Calculated properties

1. manganese incorporated on the silicon sublattice at the [1-10]-axis (112) symmetric tilt grain boundary of C11b-phase MoSi2, 1.22 solute atoms/nm²: DFT (r2SCAN) (remark: the functionals differ on the solute's moment) Mn dopant magnetic moment 3.49 Bohr magnetons
2. fcc Rh Σ3(111)[1-10] symmetric tilt GB (coherent twin) with Mn solute, substituted for Rh, areal solute concentration 3.2 atoms/nm²: DFT-LDA Mn dopant magnetic moment 2.73 Bohr magnetons
3. Mn-doped (10-12)[1-210] symmetric tilt grain boundary in hcp Ru, substituted for Ru, areal solute concentration 1.46 atoms/nm²: DFT (PBEsol) (remark: the functionals differ on the solute's moment) Mn dopant magnetic moment 1.12 Bohr magnetons
4. Mn segregated to the Σ11 (332)[1-10] symmetric tilt GB in face-centred cubic Cu, substituted for Cu, areal solute concentration 3.34 atoms/nm²: DFT-LDA Mn dopant magnetic moment 3.39 Bohr magnetons
5. substitutional Mn on Ti sites at the (011) twin boundary in C54 TiSi2, solute density 3.53 per nm², axis labels chosen so that a < b < c: DFT (r2SCAN) (remark: the solute's site lies off the boundary plane; the functionals differ on the solute's moment) Mn dopant magnetic moment 2.29 Bohr magnetons